First-principles data

Compound & Symmetry & Case & Theory & Remark & Result \\
\hline
amorphous In-Ga-O with In:Ga = 1:5 & - & O atom (bonded to 3 Ga; 2.94 Å from the defect) at an O vacancy (charge +2; the missing O was bonded to 2 Ga; nearest metals Ga at 2.7 Å, Ga at 2.7 Å, Ga at 2.9 Å, Ga at 2.9 Å and Ga at 3.4 Å) & HSE06 on r2SCAN geometries & such values missed their lab check; a learned potential made the glass; includes a lasting rearrangement of the glass & quadrupole coupling C_Q of ¹⁷O 5.85 MHz \\
vanadium mononitride & P-6m2, #187 & vacancy-mediated migration of molybdenum, occupying the V lattice site, associated with a missing V atom & r2SCAN meta-GGA & not checked against measurements; activation energies built on it missed their lab check & migration barrier (along [001]) 3.24 eV; upper bound on the migration barrier (in all three dimensions) 3.75 eV; top of the highest hop in which the guest moves (above the lowest guest-vacancy pair) 3.24 eV \\
SiFI3 on the Si/Ti-terminated C54 TiSi2(131) surface (a < b < c setting) & - & - & r2SCAN+rVV10//rev-vdW-DF2 & the same calculation in rev-vdW-DF2 missed its lab check; an adsorbate has partly split; close to its periodic image, so may depend on the cell's size; some starts fell apart, so it may be short-lived & adsorption energy (negative if bound) -2.59 eV; formation energy (against HF(g), SiH4(g), HI(g) and H2(g)) -5.92 eV \\
bare TiC(100) & - & ordered monolayer of the phosphonic acid C4H11O3P (R-PO(OH)2 → RPO3H* + ½ H2, R = butyl), 3.57 molecules per nm², 1 per cell & BEEF-vdW on rev-vdW-DF2 geometries & not checked against measurements & reaction energy per molecule (from the uncoated surface and the gas, negative if favourable) -1.57 eV; work function of the uncoated surface 4.65 eV \\
monoclinic zirconium oxide & P21/c, #14 & osmium replacing zirconium, charge +1, spin 3/2, about C1 symmetry, nucleus: O with 1 Os at 1.90 Å and 2 Zr at 2.12 to 2.23 Å, 1.9 Å from the atom with the most spin & PBEsol on HSE06 geometries & - & isotropic ¹⁷O hyperfine coupling a -2.78 MHz; axial ¹⁷O hyperfine coupling b (A∥ = a + 2b) 5.24 MHz; quadrupole coupling eQVzz/h of ¹⁷O -3.59 MHz; net spin on the atom (in its Voronoi cell) 0.209 electrons \\
SiC & P63mc & interstitial Li at the Si core of the Frank partial of vacancy type, 4H polytype, Burgers vector 1/4[0001], line along ⟨11-20⟩, fault plane (0001), lowest core structure found, one defect per 12.3 Å of line & HSE06 on r2SCAN geometries & not checked against measurements & most stable charge state (at the core, Fermi level at mid-gap) 1 e; most stable charge state (in the bulk, Fermi level at mid-gap) 1 e; transition level above the bulk valence band (+1/0, at the core) 2.23 eV \\
gas-phase dissociative ionization e⁻ + LaH(iPr)2 → LaH(iPr) + iPr⁺ + 2 e⁻ & - & - & B2GP-PLYP-D3(BJ)//ωB97X-D3(BJ) & not checked against measurements & thermochemical threshold energy at 0 K 9.85 eV \\
gaseous WHF5 & - & name: pentafluorohydridotungsten & G0W0@ωB97X-D3(BJ)//ωB97X-D3(BJ) & not checked against measurements & binding energy of occupied level 1 (counted from the highest, with levels of like energy grouped) 13.0 eV; binding energy of occupied level 2 (counted from the highest, with levels of like energy grouped) 14.9 eV; binding energy of occupied level 3 (counted from the highest, with levels of like energy grouped) 15.4 eV; binding energy of occupied level 4 (counted from the highest, with levels of like energy grouped) 15.9 eV; binding energy of occupied level 5 (counted from the highest, with levels of like energy grouped) 16.6 eV; binding energy of occupied level 6 (counted from the highest, with levels of like energy grouped) 17.6 eV \\
amorphous In-Zn-O with In:Zn = 1:5 & - & Zn atom (with a share of the trapped electrons; neighbours O at 1.90, 2.10 and 2.14 Å; nearest metal Zn at 2.44 Å; 2.01 Å from the defect) at an O vacancy (charge 0; the missing O was bonded to 1 In and 3 Zn; nearest metals Zn at 1.5 Å, Zn at 2.0 Å, Zn at 2.4 Å, In at 2.5 Å and Zn at 3.1 Å) & r2SCAN meta-GGA & not checked against measurements; a learned potential made the glass; with the core hole its sign may differ & initial-state Zn 1s binding-energy shift (relative to its element's mean in the defect-free film) 0.73 eV; initial-state Zn 1s binding-energy shift (relative to the same atom without the defect) 0.58 eV \\
amorphous phase of Zr2Al2O7 & - & reaction Al-O + H2 → Al-H + H-O of one molecule with one Al-O bond, attack at Al with 4 O nearest neighbors, breaking a typical 1.73 Å bond to O, which has 2 Al and 1 Zr neighbors and bond angles of 117° and 130° with that bond & PBE0-D3(BJ) on r2SCAN+rVV10 geometries & a learned potential made the glass; the attacked bond doesn't fully break & calculated gap of the cell at Γ (at the transition state) 4.83 eV; calculated gap of the cell at Γ (in the product) 5.41 eV \\
pristine monoclinic HfO2(001) & - & F atom (bonded to 2 Hf of the surface) of reacted MoF6 (split into F4Mo (on Hf and O) and 2 × F (on Hf)), coverage = 0.95/nm2 & PBEsol ΔSCF on r2SCAN+rVV10 geometries & not checked against measurements; the surface is metastable, as it has a lower form; other products may be lower & core-level F 1s binding-energy shift (relative to F bonded to Mo in gaseous MoF6) -2.84 eV \\
amorphous In-Ga-Zn oxide (In:Ga:Zn = 1:1:4) & - & O atom (bonded to 1 In and 3 Zn; 3.07 Å from the defect) at an O vacancy (charge 0; the missing O was bonded to 4 Zn; nearest metals Zn at 1.6 Å, Zn at 1.9 Å, Zn at 1.9 Å, Zn at 3.0 Å and In at 3.6 Å) & r2SCAN meta-GGA & not checked against measurements; a learned potential made the glass; with the core hole its sign may differ & initial-state O 1s binding-energy shift (relative to its element's mean in the defect-free film) 0.19 eV; initial-state O 1s binding-energy shift (relative to the same atom without the defect) 0.07 eV \\
iridium dioxide & P42/mnm, #136 & vacancy-mediated migration of vanadium, occupying the Ir lattice site, associated with a missing Ir atom & PBEsol on r2SCAN geometries & not checked against measurements & solute-vacancy binding energy (positive if they attract) 1.05 eV \\
cubic yttrium(III) oxide & Ia-3, #206 & nitrogen replacing oxygen complexed with an oxygen vacancy defect, charge +2, spin 1/2, about C1 symmetry, nucleus: Y with 4 O at 2.16 to 2.24 Å and 1 N at 2.21 Å, 2.21 Å from the atom with the most spin & r2SCAN on HSE06 geometries & - & net spin on the atom (in its Voronoi cell) 0.027 electrons \\
surface reaction Al(N(CH3)2)Cl2(ads) → Al(N(CH3)2)Cl(ads) + Cl(ads) on aluminum-terminated Ni2Al3(10-11) & - & - & rev-vdW-DF2 & this method puts whole depositions too far uphill & reaction energy (each species adsorbed separately) 0.04 eV \\
MgZnO2:Ta (space group Pmc2₁) with Ta substituting 6.25% of Mg, [Ta_Mg] = 1.3×10²¹ cm⁻³ & - & ordered alloy, periodic array of neutral dopants, at the undoped r2SCAN lattice, site symmetry 1, no spin-orbit coupling & TASK on r2SCAN geometries & not checked against measurements; another form is close in energy, and other methods may prefer it & dopant scattering potential for electrons (rms matrix element times cell volume, between states 0.74 Å⁻¹ apart and 1.26 eV from the band edge) 71 eV Å³ \\
Si(100)-(2×1) passivated with one Cl per dimer atom (two per dimer) & - & etch step (*Ge)2(*SiCl)SiCl + Cl(g) → (*Ge)(*SiCl)SiCl2 + *Ge• (Cl• breaking the Si-Ge back bond, from the Si side; Ge in place of two of the site's Si neighbours), cell area 1.18 nm² & r2SCAN+rVV10 & the saddle covers only part of the step; the saddle may be that of another motion & Si-Cl distance at the transition state (a bond that the reaction forms) 3.68 Å; Si-Ge distance at the transition state (a bond that the reaction breaks) 2.40 Å; lower bound on the transition state's imaginary frequency 35 cm-1 \\
interstitial iridium impurity in amorphous hydrogenated carbon (a-C:H, 36% H) & - & charge state +1, E_F at midgap, averaged over the lowest-energy site of each cell & r2SCAN+rVV10 on r2SCAN geometries & not checked against measurements; the glass is a bond-switching model; charge or spin leaves the guest in some cells & solution energy (against bulk Ir) 3.19 eV; solution energy (against a free Ir atom) -4.39 eV \\
indium(III) antimonide & F-43m, #216 & Li interstitial at the (111) intrinsic stacking fault, charge q = +1, vs. its ground-state bulk site on the polar fault's lower-energy side & PBEsol on rescaled r2SCAN geometries (VASP) & not checked against measurements; uncertain by about 0.005 eV from the potential step across the fault & site energy (1.6 Å from the fault's middle towards the anion face, beside 3 Sb) 0.057 eV; site energy (5.2 Å from the fault's middle towards the anion face, beside 4 Sb) -0.006 eV \\
bare Ge(100), with buckled dimers (p(2×2)) & - & surface Ge atom (bonded to 3 Ge, and to C of the adsorbate; 0.3 Å below the adsorbate-free surface's top heavy atom; Ge-Ge 2.50 to 2.63 Å, Ge-adsorbate C 1.98 Å) beside the adsorbed product of the step ZnEt* → Zn* + Et* (earlier: ZnEt2 dissociates at its bond to Et), coverage 0.78 per nm² & r2SCAN ΔSCF on r2SCAN+rVV10 geometries & its lab check passed, but had no case like this; a 3p hole stands in for the 3d one; the product may have lower forms & core-level Ge 3d5/2 binding energy (from the vacuum level of the adsorbate-free surface, calibrated to one measured line) 33.89 eV; core-level Ge 3d5/2 binding-energy shift (relative to the substrate's own line) 0.09 eV; initial-state part of the Ge 3d5/2 shift (relative to the substrate's own line) 0.04 eV; final-state (screening) part of the Ge 3d5/2 shift (relative to the substrate's own line) 0.05 eV \\
MoO2* dissociation to MoO* + O* over Si-precovered, Si-terminated tetragonal MoSi2(112) (16.9 adatoms/nm²) & - & A = 1.24 nm² & harmonic transition-state theory on rev-vdW-DF2 & this method missed its lab check on clean surfaces' barriers; the surface itself rearranges; the layer rearranges into a lower form than its reference; the layer has a lower arrangement that the search missed; the barrier may be far too high, as the path may not begin at the reactant's lowest pose; the saddle has no imaginary mode on a rigid slab; counts from the reactant's rearranged layer & log10 of the forward rate constant in s⁻¹ (200 °C) 9.2; log10 of the forward rate constant in s⁻¹ (300 °C) 9.8; log10 of the forward rate constant in s⁻¹ (400 °C) 10.2; log10 of the backward rate constant in s⁻¹ (300 °C, per site at unit coverages) 9.3 \\
amorphous In-Ga-Zn oxide (In:Ga:Zn = 1:3:2) & - & O atom (bonded to 2 In and 1 Ga; 3.22 Å from the defect) at an O vacancy with one H 2.5 Å away (charge -1; as H on metal; the missing O was bonded to 2 In, 1 Ga and 1 Zn; the metals nearest to the vacant site are In at 1.8 Å, In at 1.9 Å, Ga at 2.3 Å, Zn at 2.5 Å and Zn at 3.7 Å) & r2SCAN meta-GGA & such values missed their lab check; a learned potential made the glass; metals trap two of the electrons, and in HSE06 such forms are almost never as stable as charge +1 & quadrupole coupling C_Q of ¹⁷O 3.14 MHz; field-gradient asymmetry η 0.41 \\
dissociation of adsorbed MoF6 into MoF5* and F* on Si-terminated Mo3Si(110) bearing 3.0 N(CH3)2 per nm² & - & A = 1.35 nm² & RPBE//rev-vdW-DF2 & the layer rearranges into a higher form than its reference, and a lower one may exist & activation barrier from the adsorbed reactant 0.83 eV; energy of the transition state less that on the clean surface, both relative to the gas 0.38 eV \\
amorphous Ga-Zn-O with Ga:Zn = 5:1 & - & Ga atom (bonded to 4 O; 3.05 Å from the defect) at an O vacancy with two H 2.7 and 4.2 Å away (charge +2; as one H on metal and a hydroxyl; the missing O was bonded to 3 Ga; the metals nearest to the vacant site are Ga at 2.0 Å, Ga at 2.1 Å, Ga at 2.4 Å, Ga at 2.8 Å and Ga at 3.4 Å) & r2SCAN meta-GGA & such values missed their lab check; a learned potential made the glass; the sign means little, as η is near 1 & quadrupole coupling C_Q of ⁷¹Ga -22.1 MHz; field-gradient asymmetry η 0.95 \\
H-precovered GaN(000-1), reaction site excepted & - & reaction C2H5* + H* → C2H6(g) (recombinative desorption) at two neighbouring top atoms (N-C2H5 and N-H), 0.75 ML H coverage, 1.05 nm² surface cell & rev-vdW-DF2//r2SCAN+rVV10 & r2SCAN+rVV10 missed its lab check on barriers; a spin crossing wasn't calculated & overall barrier (largest rise from any state to a later one, desorption included) 3.92 eV \\
hydroxylated hexagonal La2O3(0001) (10.0 OH nm⁻²) & - & reaction OH* + aniline → NHPh* + H2O (surface group's replacement), surface supercell of 1.20 nm² & RPBE//r2SCAN+rVV10 & not checked against measurements & reaction energy (from the separated reactants to the separated products, at the best site found) 0.92 eV \\
zincite (zinc(II) oxide) & - & silver replacing zinc complexed with sodium replacing zinc, most stable geometry for each charge state & HSE06 hybrid DFT & not checked against measurements & change in formation energy at a hydrostatic volume change of -1.5% (charge -1, Fermi level at the valence band top) 149 meV; change in formation energy at a hydrostatic volume change of +1.5% (charge -1, Fermi level at the valence band top) -155 meV; change in formation energy at -2% biaxial strain in the (001) plane (charge -1, Fermi level at the valence band top) 154 meV; change in formation energy at -1% strain under uniaxial stress along [100] in the most favourable orientation (charge -1, Fermi level at the valence band top) 7 meV; change in formation energy at +1% strain under uniaxial stress along [100] in the most favourable orientation (charge -1, Fermi level at the valence band top) -60 meV \\
polar orthorhombic (Pca21) HfO2 with Al on 6.25% of the cation sites and Nb on 6.25% of the cation sites & - & uniform switching with polar-spacer interchange, (001) film, ε_biax = 0%, one quasirandom Hf28Al2Nb2O64 cell & r2SCAN+rVV10 & this method missed its lab check; real films switch at far lower fields & intrinsic coercive field from the path's steepest slope (forward) 21.9 MV/cm; intrinsic coercive field from the path's steepest slope (backward) 18.6 MV/cm \\
pre-reaction complex of the gas-phase ligand exchange RuCl4 + SiH(CH3)3 → RuHCl3 + SiCl(CH3)3 & - & 2S+1 = 1 & ωB97M-V//ωB97X-D3(BJ) & not checked against measurements; a ground state's spin is unsure & enthalpy at 298 K relative to the separated reactants -45.5 kJ/mol \\
silanol-terminated SiO2 (α-cristobalite, (101) face) with 4.9 single ≡Si–OH sites per nm² & - & Cl atom (in C2H5Cl3W; bonded to W; accepting an H bond from O; one of 3 alike) of the adsorbed product of the step O-WCl4* + BEt3 → O-WEtCl3* + BEt2Cl (earlier: WCl5 binds at O-H and loses Cl as HCl), coverage = 0.61/nm2 & r2SCAN ΔSCF on r2SCAN+rVV10 geometries & its lab check passed, but had no case like this; the product may have lower forms & core-level Cl 2p3/2 binding energy (from the vacuum level of the adsorbate-free surface, calibrated to one measured line) 204.78 eV \\
a-In–Ga–Zn–O with cation ratio In:Ga:Zn = 4:1:1 & - & O atom (bonded to 4 In; 3.35 Å from the defect) at an O vacancy (charge 0; the missing O was bonded to 4 In; nearest metals In at 1.8 Å, In at 2.0 Å, In at 2.4 Å, In at 2.7 Å and In at 3.6 Å) & LAK on r2SCAN geometries & such values missed their lab check; a learned potential made the glass; it may ionize in a larger cell & quadrupole coupling C_Q of ¹⁷O -2.49 MHz \\
ordered Hf0.5Zr0.5O2 & Pc, #7 & carbon replacing oxygen complexed with nitrogen replacing oxygen, polar orthorhombic phase, Hf and Zr in alternate (001) planes, charge -1, at a 4-fold site of O and a 3-fold site of O, C1 symmetry, local vibrational mode: the only one, mainly a stretch of N-C & r2SCAN meta-GGA & its lab check passed, but had no case like this & harmonic wavenumber 844 cm-1; harmonic wavenumber (¹³C in place of ¹²C at the defect's C) 827 cm-1; harmonic wavenumber (¹⁵N in place of ¹⁴N at the defect's N) 834 cm-1 \\